First-principles data

InAlTe3 (Cc)
functional: r2SCANh
cell volume per atom: 34.7 A^3/atom